Relaxed structures from a DFT study of these cases:
- C on O's site with added F near the interface of amorphous HfO2 on amorphous InGaZnO4
- C on O's site near the interface of amorphous HfO2 on amorphous InGaZnO4

They can include metastable forms and reference structures, such as a clean host or a free molecule. Learned potentials proposed many of the starting structures, and made any amorphous part.

A periodic cell (CGa20Hf40In20O159Zn20), relaxed in r2SCAN:
260
Lattice="11 0 0 0 11 0 0 0 26.3517" pbc="T T T"
O 7.872 1.01 0.052
O 6.063 8.364 0.081
In 1.733 9.292 0.239
O 5.186 0.056 0.445
O 4.375 5.686 0.44
Ga 0.858 4.348 0.709
O 3.45 8.253 0.675
O 10.331 5.557 0.829
In 9.498 2.164 0.901
Zn 5.263 1.992 1.012
O 0.233 7.927 1.118
O 7.596 9.762 1.537
Zn 6.995 7.503 1.591
O 7.177 5.421 1.709
In 4.855 9.569 1.834
O 0.755 10.278 1.828
In 1.873 1.042 1.904
O 1.835 5.405 1.946
In 9.693 9.577 1.855
O 0.786 2.868 1.98
Zn 7.294 0.581 2.111
O 3.667 2.144 2.16
Ga 8.998 5.509 2.217
In 3.65 6.601 2.214
O 6.666 2.411 2.341
O 8.808 7.46 2.27
Ga 0.675 6.794 2.509
O 9.304 0.792 2.582
O 9.224 3.649 2.626
Zn 2.927 3.768 2.816
O 5.376 7.747 2.758
O 3.206 10.461 2.799
Zn 6.221 4.186 2.95
O 2.005 7.843 3.161
O 4.5 4.868 3.407
O 5.828 10.865 3.393
O 10.452 5.929 3.612
Ga 1.629 9.644 3.57
Zn 4.22 0.954 3.707
In 0.098 3.85 3.781
Zn 8.171 2.48 3.904
O 10.363 9.291 3.907
O 1.23 0.653 4.053
O 1.996 4.027 4.51
O 7.659 6.011 4.524
In 9.143 7.617 4.521
In 10.197 0.382 4.565
In 5.83 7.202 4.726
Ga 6.812 10.392 4.85
O 3.737 6.853 4.907
O 7.31 8.676 4.94
O 6.733 3.335 4.99
O 8.145 0.719 5.138
O 10.14 2.633 5.133
O 3.75 1.805 5.363
In 3.664 4.821 5.437
O 2.169 9.525 5.402
Ga 7.265 4.842 5.908
In 2.043 0.663 6.07
Zn 5.456 2.165 6.056
Ga 3.052 8.064 6.07
O 5.954 0.124 6.316
O 5.634 5.622 6.367
O 9.96 7.552 6.446
O 0.02 10.767 6.429
O 4.766 8.584 6.669
Zn 0.439 8.842 6.75
Ga 10.584 3.095 6.887
Ga 7.778 0.982 7.032
O 0.119 4.816 7.203
O 8.415 4.872 7.313
O 1.829 7.469 7.266
O 3.219 4.442 7.443
O 1.022 2.01 7.512
Ga 9.783 6.111 7.546
Ga 4.849 10.222 7.511
Zn 5.735 7.177 7.641
O 6.513 2.236 7.693
O 9.197 2.154 7.686
O 8.529 10.509 7.812
O 3.153 10.934 7.791
Zn 1.7 5.695 7.957
In 10.422 0.363 8.364
Zn 2.312 2.877 8.604
O 7.316 7.474 8.624
Ga 4.558 4.662 8.799
O 0.785 9.651 8.795
In 7.873 3.445 8.979
O 4.498 6.531 9.015
O 5.804 10.438 9.062
Zn 5.5 1.448 9.349
O 10.394 6.672 9.251
In 7.705 9.378 9.345
O 4.092 2.93 9.379
O 6.281 4.726 9.488
Ga 2.51 10.334 9.486
O 2.268 5.597 9.882
Ga 0.03 8.343 9.895
O 3.615 8.904 9.941
O 9.595 4.012 9.997
O 9.856 0.953 10.215
Ga 3.19 7.158 10.328
In 6.372 6.617 10.394
O 3.873 0.385 10.475
O 6.945 2.204 10.457
O 1.542 2.982 10.471
O 9.464 8.94 10.611
Ga 9.745 5.653 10.733
Zn 10.675 2.511 10.832
O 1.33 0.025 10.955
Ga 4.947 9.83 10.951
O 1.405 7.931 11.055
O 6.476 8.649 11.078
In 8.06 0.529 11.3
Ga 1.611 4.635 11.294
In 3.689 2.269 11.486
O 8.216 6.305 11.516
O 4.461 6.648 11.675
O 0.116 5.474 12.01
C 1.591 0.134 12.172
Zn 6.121 2.773 12.207
In 8.419 8.437 12.363
O 1.885 1.289 12.706
O 2.839 4.208 12.653
Ga 1.067 8.31 12.818
O 4.599 9.727 12.805
Ga 4.272 5.342 12.901
O 1.595 10.139 12.987
O 7.598 1.849 13.083
In 9.684 2.827 13.175
O 5.94 4.484 13.231
Zn 7.561 5.69 13.467
O 10.357 8.119 13.503
O 8.258 10.305 13.522
O 1.915 6.901 13.662
Zn 5.64 8.432 13.679
O 7.222 7.529 13.777
O 9.207 4.772 13.954
O 0.667 3.72 14.204
Hf 0.267 5.64 14.172
Zn 3.441 10.103 14.281
Hf 2.16 2.379 14.541
Zn 9.814 9.721 14.586
O 4.316 5.845 14.702
Hf 7.452 0.787 14.827
O 3.287 0.749 15.19
O 2.073 8.971 15.163
O 6.027 2.369 15.341
O 9.02 2.399 15.432
Hf 5.434 4.312 15.46
Hf 3.007 7.23 15.478
O 4.695 8.495 15.465
O 0.207 10.714 15.467
O 3.492 3.263 15.763
O 7.159 5.239 15.78
O 5.909 10.838 15.834
O 1.672 5.651 15.855
O 10.175 6.022 15.885
O 8.706 10.871 16.041
Hf 8.993 4.408 16.101
O 1.049 2.068 16.161
Hf 4.713 1.409 16.53
Hf 10.192 1.118 16.62
Hf 1.088 9.541 16.872
O 7.507 7.815 16.959
Hf 5.965 9.077 17.041
O 10.658 8.12 17.224
O 10.847 4.103 17.41
Hf 0.54 6.274 17.45
O 2.288 7.708 17.362
O 5.371 4.328 17.459
Hf 1.869 3.314 17.602
O 8.303 4.571 17.971
O 5.065 7.435 17.953
O 10.486 10.566 17.994
O 5.956 1.49 18.124
Hf 6.713 6.027 18.112
O 3.5 2.178 18.186
Hf 8.921 8.635 18.25
O 2.327 10.374 18.163
O 9.349 1.883 18.327
O 7.516 10.05 18.458
O 2.034 5.116 18.598
O 4.931 9.968 18.6
O 1.058 2.14 18.943
Hf 3.481 8.484 19.064
Hf 5.263 3.225 19.247
Hf 9.882 3.711 19.258
O 10.552 5.978 19.277
O 8.079 7.078 19.274
Hf 9.751 0.41 19.732
Hf 2.587 0.804 19.713
Hf 6.273 0.212 19.778
O 5.822 5.283 19.756
O 1.585 7.797 19.783
O 9.905 8.918 20.027
O 6.842 2.512 20.273
O 4.543 1.275 20.389
Hf 1.356 5.775 20.432
O 8.647 4.673 20.496
O 0.549 0.13 20.646
O 2.954 9.915 20.607
O 4.221 7.576 20.683
O 8.103 0.063 20.817
O 9.722 2.177 20.798
O 4.101 3.817 20.796
O 0.393 4.064 20.8
Hf 9.224 6.563 20.945
Hf 0.718 9.097 21.137
O 2.293 1.953 21.441
O 5.975 9.887 21.486
Hf 4.661 5.699 21.604
Hf 7.584 3.56 21.819
O 0.11 6.965 21.776
Hf 0.416 2.268 21.906
O 7.933 7.762 21.895
O 2.533 5.915 22.021
O 6.493 5.191 22.3
Hf 4.157 9.196 22.288
Hf 4.129 2.322 22.355
Hf 7.897 9.721 22.393
O 2.064 8.655 22.629
O 10.083 9.529 22.581
O 4.018 0.196 22.847
O 8.902 5.501 22.844
O 6.166 2.42 22.911
O 5.078 7.364 23.107
O 4.145 4.273 23.221
O 8.734 2.842 23.33
O 0.593 0.805 23.465
Hf 1.517 6.929 23.497
O 0.426 3.4 23.555
Hf 7.228 6.69 23.589
O 8.504 0.078 23.986
O 7.254 8.737 24.107
O 3.275 2.104 24.316
Hf 9.678 4.393 24.413
Hf 10.38 10.414 24.403
O 3.945 9.236 24.514
O 6.112 0.28 24.555
Hf 7.295 1.967 24.607
O 0.066 6.004 24.605
O 2.935 6.31 24.724
Hf 4.116 0.215 24.879
O 5.879 5.798 24.898
O 0.595 8.605 24.894
Hf 1.198 2.032 25.024
Hf 3.994 4.318 25.192
O 8.485 6.323 25.233
Hf 4.573 7.387 25.339
O 5.566 3.041 25.742
O 8.223 3.581 25.672
Hf 7.246 10.002 25.794
O 10.779 0.779 25.93
O 10.739 3.297 25.936
Hf 10.137 7.264 25.889
O 9.285 9.238 25.919
O 2.245 3.679 26.009
O 2.368 0.367 26.099
Zn 6.804 4.785 26.289

A periodic cell (CGa20Hf40In20O159Zn20, charge -1, net moment 1 μB), relaxed in r2SCAN:
260
Lattice="11 0 0 0 11 0 0 0 26.3517" pbc="T T T"
O 7.892 1.04 0.051
O 6.085 8.37 0.089
In 1.764 9.278 0.249
O 5.206 0.059 0.425
O 4.41 5.682 0.417
Ga 0.869 4.339 0.696
O 3.487 8.245 0.655
O 10.333 5.535 0.802
In 9.546 2.159 0.917
Zn 5.286 1.997 1.012
O 0.281 7.895 1.11
O 7.616 9.786 1.529
Zn 7.015 7.513 1.607
O 7.202 5.436 1.71
In 4.885 9.576 1.831
O 0.772 10.266 1.818
In 1.885 1.04 1.893
O 0.755 2.844 1.944
O 1.858 5.39 1.931
In 9.712 9.567 1.865
Zn 7.327 0.602 2.131
O 3.673 2.153 2.139
Ga 9.025 5.515 2.213
In 3.69 6.594 2.203
O 8.838 7.472 2.252
O 6.669 2.417 2.353
Ga 0.722 6.79 2.523
O 9.331 0.779 2.584
O 9.236 3.652 2.627
Zn 2.973 3.776 2.835
O 5.399 7.759 2.768
O 3.224 10.468 2.775
Zn 6.258 4.2 2.971
O 2.054 7.844 3.154
O 4.53 4.892 3.393
O 5.847 10.871 3.393
O 10.475 5.935 3.603
Ga 1.657 9.645 3.57
Zn 4.238 0.964 3.696
In 0.123 3.843 3.771
Zn 8.205 2.508 3.938
O 10.397 9.284 3.912
O 1.242 0.656 4.039
O 2.017 4.032 4.51
O 7.678 6.029 4.535
In 9.17 7.621 4.537
In 10.216 0.377 4.572
In 5.846 7.22 4.749
O 3.76 6.841 4.943
O 7.338 8.695 4.943
Ga 6.829 10.409 4.857
O 6.77 3.368 5.007
O 8.167 0.734 5.148
O 10.162 2.646 5.144
O 3.767 1.806 5.355
O 2.205 9.539 5.39
In 3.705 4.797 5.462
Ga 7.294 4.876 5.937
In 2.061 0.682 6.058
Zn 5.468 2.215 6.053
Ga 3.07 8.076 6.075
O 5.978 0.148 6.327
O 5.671 5.651 6.436
O 0.047 10.771 6.442
O 9.981 7.566 6.47
O 4.784 8.6 6.691
Zn 0.451 8.856 6.791
Ga 10.611 3.126 6.894
Ga 7.792 0.999 7.04
O 0.149 4.838 7.269
O 8.445 4.905 7.346
O 1.85 7.517 7.294
O 1.042 2.028 7.523
O 3.224 4.519 7.499
Ga 4.861 10.247 7.509
Ga 9.816 6.141 7.59
O 9.215 2.18 7.691
O 6.526 2.255 7.705
Zn 5.752 7.217 7.683
O 8.549 10.536 7.84
O 3.159 10.944 7.774
Zn 1.722 5.759 8.012
In 10.445 0.396 8.367
Zn 2.33 2.94 8.596
O 7.352 7.524 8.658
Ga 4.6 4.713 8.815
O 0.777 9.664 8.843
In 7.894 3.461 8.981
O 4.556 6.573 9.141
O 5.82 10.446 9.071
Zn 5.51 1.5 9.339
O 10.432 6.724 9.304
O 4.109 2.994 9.404
In 7.747 9.419 9.399
O 6.321 4.748 9.52
Ga 2.501 10.379 9.464
O 3.606 8.945 9.905
O 9.587 4.053 10.026
O 2.274 5.707 9.956
Ga 0.075 8.384 10.015
O 9.883 0.984 10.225
O 3.88 0.46 10.399
O 1.532 3.053 10.447
In 6.43 6.642 10.4
Ga 3.203 7.238 10.436
O 6.968 2.223 10.466
O 9.483 8.943 10.703
Zn 10.685 2.558 10.813
Ga 9.754 5.693 10.754
Ga 4.944 9.906 10.866
O 1.361 0.064 10.953
O 6.443 8.66 11.128
O 1.44 8.023 11.211
In 8.079 0.547 11.295
Ga 1.617 4.676 11.31
In 3.725 2.296 11.485
O 8.234 6.339 11.564
O 4.475 6.765 11.843
O 0.105 5.474 12.038
C 1.578 0.203 12.173
Zn 6.141 2.755 12.228
In 8.425 8.456 12.445
O 2.872 4.195 12.629
O 1.94 1.366 12.666
O 4.477 9.758 12.685
Ga 4.29 5.318 12.923
Ga 1.114 8.38 13.017
O 1.462 10.272 13.037
O 7.619 1.829 13.106
In 9.695 2.822 13.18
Zn 5.47 8.25 13.249
O 5.967 4.487 13.252
Zn 7.57 5.725 13.5
O 10.364 8.085 13.603
O 8.298 10.299 13.594
O 1.923 6.806 13.661
O 7.112 7.55 13.776
O 9.197 4.769 13.982
O 0.69 3.727 14.198
Hf 0.247 5.64 14.179
Zn 3.472 10.081 14.273
Hf 2.172 2.375 14.537
O 4.307 5.793 14.735
Zn 9.823 9.694 14.674
Hf 7.492 0.774 14.857
O 1.954 8.887 15.029
O 3.279 0.718 15.197
O 4.58 8.507 15.253
O 6.062 2.358 15.354
O 9.049 2.398 15.452
Hf 5.472 4.298 15.467
Hf 2.982 7.168 15.453
O 0.23 10.741 15.482
O 3.525 3.243 15.743
O 7.165 5.288 15.821
O 5.905 10.827 15.801
O 1.663 5.61 15.895
O 10.169 6.041 15.911
Hf 9.009 4.409 16.123
O 8.737 10.874 16.112
O 1.072 2.087 16.163
Hf 4.717 1.41 16.523
Hf 10.234 1.136 16.653
Hf 5.832 8.973 16.794
O 7.518 8.019 16.942
Hf 1.127 9.573 16.856
O 10.674 8.168 17.222
O 2.288 7.755 17.315
O 10.85 4.114 17.408
O 5.394 4.268 17.457
Hf 0.542 6.309 17.464
Hf 1.885 3.355 17.588
O 4.997 7.322 17.737
O 8.3 4.581 17.975
O 10.605 10.6 18.039
O 5.936 1.429 18.122
Hf 6.708 6.016 18.109
O 2.475 10.387 18.082
O 3.509 2.199 18.176
Hf 8.959 8.714 18.25
O 9.364 1.929 18.326
O 5.167 9.816 18.548
O 2.049 5.148 18.594
O 7.96 10.362 18.747
O 1.087 2.17 18.928
Hf 3.516 8.485 19.03
Hf 5.27 3.191 19.236
O 8.061 7.117 19.208
Hf 9.903 3.754 19.272
O 10.565 5.972 19.266
Hf 9.627 0.451 19.719
Hf 2.592 0.823 19.687
O 5.825 5.283 19.726
O 1.609 7.809 19.75
Hf 6.33 0.212 19.835
O 9.93 8.734 20.058
O 6.869 2.495 20.236
O 4.556 1.266 20.366
Hf 1.376 5.788 20.441
O 8.644 4.72 20.478
O 3.008 9.924 20.544
O 0.492 0.119 20.62
O 4.255 7.556 20.615
O 9.697 2.235 20.795
O 4.122 3.805 20.787
O 0.429 4.065 20.789
Hf 9.237 6.628 20.907
O 8.1 0.203 21.052
Hf 0.702 9.104 21.119
O 2.302 1.929 21.426
O 5.991 9.86 21.454
Hf 4.687 5.691 21.598
Hf 7.635 3.532 21.795
O 0.14 6.948 21.775
Hf 0.419 2.249 21.886
O 7.929 7.772 21.885
O 2.568 5.932 22.011
Hf 4.148 2.317 22.348
O 6.521 5.164 22.276
Hf 4.174 9.191 22.26
Hf 7.912 9.729 22.446
O 2.081 8.669 22.586
O 10.088 9.503 22.587
O 4.047 0.185 22.824
O 8.933 5.504 22.823
O 6.185 2.421 22.881
O 5.09 7.351 23.06
O 4.16 4.269 23.21
O 8.75 2.83 23.335
O 0.602 0.792 23.445
O 0.447 3.384 23.526
Hf 1.54 6.948 23.496
Hf 7.26 6.67 23.563
O 8.533 0.039 24.044
O 7.244 8.716 24.126
O 3.29 2.089 24.293
Hf 9.69 4.404 24.406
Hf 10.415 10.397 24.415
O 6.138 0.284 24.537
O 3.978 9.228 24.479
Hf 7.297 1.994 24.617
O 0.1 6 24.595
O 2.966 6.321 24.71
Hf 4.138 0.205 24.866
O 5.905 5.806 24.874
O 0.632 8.594 24.884
Hf 1.213 2.026 25.001
Hf 4.007 4.326 25.184
O 8.518 6.324 25.205
Hf 4.615 7.396 25.324
O 8.219 3.617 25.647
O 5.577 3.037 25.721
Hf 7.276 10.016 25.799
O 10.81 0.768 25.92
O 10.749 3.287 25.904
Hf 10.166 7.253 25.889
O 9.316 9.22 25.927
O 2.256 3.679 25.982
O 2.39 0.35 26.073
Zn 6.812 4.811 26.294

A periodic cell (CGa20Hf40In20O159Zn20, charge -1, net moment 1 μB), relaxed in r2SCAN:
260
Lattice="11 0 0 0 11 0 0 0 26.3517" pbc="T T T"
O 7.923 1.019 0.039
O 6.097 8.367 0.07
In 1.773 9.29 0.227
O 5.219 0.06 0.442
O 4.384 5.691 0.434
Ga 0.881 4.327 0.725
O 3.484 8.25 0.675
O 10.359 5.542 0.821
In 9.568 2.143 0.921
Zn 5.284 1.998 1.016
O 0.287 7.909 1.105
O 7.641 9.758 1.516
Zn 7.032 7.501 1.584
O 7.218 5.421 1.695
In 4.888 9.559 1.826
O 0.794 10.266 1.819
In 1.916 1.028 1.91
In 9.733 9.564 1.851
O 0.776 2.829 1.975
O 1.865 5.366 1.969
Zn 7.329 0.582 2.071
O 3.696 2.137 2.172
Ga 9.034 5.5 2.226
In 3.691 6.573 2.244
O 8.855 7.458 2.239
O 6.708 2.411 2.324
Ga 0.721 6.78 2.502
O 9.337 0.774 2.587
O 9.263 3.641 2.648
O 5.418 7.74 2.76
O 3.25 10.438 2.817
Zn 2.983 3.753 2.88
Zn 6.264 4.182 2.934
O 2.053 7.826 3.148
O 4.554 4.847 3.407
O 5.883 10.862 3.359
O 10.495 5.929 3.611
Ga 1.664 9.618 3.575
Zn 4.273 0.936 3.716
In 0.146 3.844 3.804
Zn 8.196 2.457 3.889
O 10.419 9.274 3.9
O 1.287 0.614 4.055
O 7.737 5.996 4.5
In 9.192 7.61 4.51
In 10.251 0.377 4.561
O 2.04 4.014 4.561
In 5.864 7.199 4.732
Ga 6.894 10.405 4.802
O 3.748 6.768 4.908
O 7.369 8.68 4.931
O 6.794 3.301 5.005
O 8.216 0.726 5.155
O 10.241 2.607 5.181
O 3.779 1.783 5.364
O 2.157 9.436 5.427
In 3.756 4.735 5.516
Ga 7.338 4.823 5.877
In 2.089 0.649 6.073
Zn 5.466 2.2 6.093
Ga 3.079 7.979 6.072
O 6.002 0.158 6.236
O 5.713 5.613 6.305
O 0.059 10.742 6.417
O 10.007 7.526 6.454
O 4.83 8.506 6.609
Zn 0.502 8.797 6.706
Ga 10.697 3.04 6.934
Ga 7.792 0.995 7.044
O 0.158 4.774 7.28
O 8.411 4.873 7.363
O 1.916 7.401 7.357
Ga 4.943 10.172 7.394
Ga 9.83 6.073 7.535
O 1.083 1.928 7.596
O 3.349 4.362 7.556
Zn 5.715 7.053 7.633
O 6.533 2.243 7.738
O 3.242 10.817 7.724
O 9.251 2.155 7.751
O 8.561 10.524 7.839
Zn 1.817 5.56 7.966
In 10.45 0.363 8.333
O 7.309 7.297 8.649
O 0.739 9.583 8.754
O 5.923 10.377 8.885
Zn 2.293 2.419 9.033
In 7.884 3.476 8.983
Ga 4.384 4.551 9.133
O 4.574 6.494 9.083
In 7.677 9.246 9.181
O 10.354 6.632 9.263
Ga 2.451 10.204 9.311
Zn 5.659 1.314 9.441
O 4.093 2.763 9.696
Ga 10.942 8.322 9.846
O 6.147 4.524 9.963
O 2.45 5.519 9.971
O 3.657 9 10.04
O 10.048 0.622 10.317
O 2.175 0.692 10.31
Ga 3.221 7.201 10.319
O 7.24 2.033 10.409
O 9.233 4.032 10.431
O 1.168 3.164 10.513
In 6.353 6.593 10.459
O 9.352 8.925 10.515
Ga 9.652 5.726 10.761
O 1.378 7.95 10.957
O 6.578 8.733 11.046
O 5.1 0.464 11.124
Zn 0.5 1.498 11.095
Ga 4.986 9.685 11.236
Ga 1.586 4.674 11.375
O 8.156 6.416 11.601
In 8.523 0.95 11.684
O 4.483 6.739 11.684
In 3.643 1.767 11.764
Zn 6.416 3.175 11.812
O 0.064 5.575 11.995
In 8.38 8.46 12.348
O 0.586 10.153 12.613
In 9.794 3.228 12.732
Ga 0.959 8.295 12.716
O 2.771 4.352 12.802
Ga 4.242 5.425 12.894
O 4.388 9.385 12.964
O 1.058 1.206 13.118
O 7.138 1.835 13.094
O 5.881 4.519 13.147
C 1.451 10.966 13.101
O 8.404 10.45 13.185
O 10.293 7.964 13.523
Zn 7.47 5.802 13.595
O 1.885 7.002 13.606
O 9.158 4.876 13.919
O 7.241 7.672 13.88
O 0.543 3.831 14.006
Zn 5.586 8.41 13.999
Zn 3.137 10.389 13.998
Hf 0.171 5.82 14.166
Hf 2.18 2.654 14.367
Zn 9.825 9.797 14.448
O 4.347 5.977 14.677
Hf 7.359 1.028 14.863
O 3.266 0.947 15.132
O 2.093 9.086 15.126
Hf 2.977 7.341 15.429
O 0.214 10.719 15.444
O 8.844 2.442 15.51
O 5.933 2.462 15.454
Hf 5.34 4.392 15.519
O 7.12 5.266 15.698
O 4.7 8.455 15.719
O 3.407 3.429 15.815
O 1.61 5.754 15.764
O 8.71 10.865 15.799
O 10.114 6.071 15.907
O 5.897 10.899 15.86
O 0.97 2.196 16.025
Hf 8.938 4.44 16.074
Hf 10.166 1.146 16.505
Hf 4.629 1.401 16.547
Hf 1.096 9.587 16.857
O 7.516 7.856 16.999
Hf 6.001 9.165 17.123
O 10.684 8.151 17.228
O 2.307 7.75 17.335
O 10.835 4.159 17.393
Hf 0.535 6.296 17.429
Hf 1.829 3.315 17.521
O 5.355 4.471 17.495
O 8.275 4.619 17.945
O 10.459 10.607 17.909
O 5.95 1.561 18.136
O 5.146 7.53 18.136
O 2.34 10.424 18.148
O 3.489 2.221 18.184
Hf 6.716 6.113 18.186
Hf 8.959 8.679 18.241
O 9.367 1.904 18.27
O 2.022 5.133 18.544
O 7.571 10.134 18.453
O 4.935 10.067 18.638
O 1.052 2.139 18.893
Hf 3.497 8.534 19.076
Hf 5.26 3.275 19.241
Hf 9.878 3.72 19.218
O 10.562 6.018 19.273
O 8.127 7.138 19.308
Hf 9.768 0.428 19.683
Hf 2.584 0.85 19.705
Hf 6.297 0.303 19.793
O 5.845 5.33 19.812
O 1.607 7.823 19.771
O 9.944 9.052 19.994
O 6.838 2.547 20.279
O 4.546 1.325 20.399
Hf 1.374 5.787 20.396
O 8.644 4.68 20.467
O 0.567 0.176 20.625
O 2.947 9.956 20.61
O 4.213 7.628 20.721
O 8.131 0.112 20.822
O 9.732 2.2 20.754
O 4.103 3.857 20.794
O 0.394 4.086 20.771
Hf 9.253 6.542 20.955
Hf 0.749 9.14 21.126
O 2.295 1.997 21.436
O 6.004 9.921 21.488
Hf 4.672 5.733 21.622
Hf 7.602 3.587 21.827
O 0.129 6.989 21.755
Hf 0.41 2.287 21.89
O 7.985 7.772 21.902
O 2.538 5.926 22
O 6.507 5.208 22.321
Hf 4.181 9.22 22.29
Hf 4.14 2.35 22.35
Hf 7.93 9.74 22.371
O 2.086 8.676 22.626
O 10.124 9.54 22.569
O 4.037 0.222 22.844
O 8.918 5.479 22.827
O 6.185 2.443 22.914
O 5.107 7.385 23.113
O 4.16 4.296 23.223
O 8.773 2.834 23.307
O 0.611 0.818 23.448
O 0.45 3.412 23.543
Hf 1.533 6.945 23.479
Hf 7.251 6.708 23.593
O 8.536 0.083 23.975
O 7.28 8.758 24.091
O 3.297 2.122 24.312
Hf 9.706 4.394 24.408
Hf 10.412 10.413 24.394
O 3.975 9.256 24.513
O 6.145 0.293 24.552
Hf 7.335 1.972 24.596
O 0.084 6.013 24.586
O 2.953 6.328 24.707
Hf 4.149 0.234 24.877
O 5.903 5.817 24.904
O 0.625 8.607 24.886
Hf 1.224 2.034 25.01
Hf 4.01 4.326 25.198
O 8.516 6.336 25.215
Hf 4.591 7.395 25.345
O 8.233 3.599 25.634
O 5.58 3.048 25.744
Hf 7.281 10.005 25.781
O 10.821 0.768 25.919
O 10.758 3.288 25.925
Hf 10.169 7.262 25.888
O 9.318 9.234 25.901
O 2.26 3.682 26.005
O 2.404 0.374 26.093
Zn 6.822 4.784 26.283
